Simulation summary

compound, case, functional, remark, ¹⁷O QCC (C_Q) [MHz]
a-InGaZnO₄ cooled at a rate of 270 × 10¹² K/s, "O atom (bonded to 1 In, 1 Ga and 1 Zn; 4.00 Å from the defect) at interstitial H (charge -1; as a hydroxyl; nearest metals Zn at 2.5 Å, In at 2.7 Å, Ga at 2.9 Å, In at 3.0 Å and In at 3.0 Å)", HSE06 on r2SCAN geometries, "such values missed their lab check; a learned potential made the glass; it may ionize in a larger cell; metals trap two of the electrons, and in HSE06 such forms are almost never as stable as charge +1", 5.58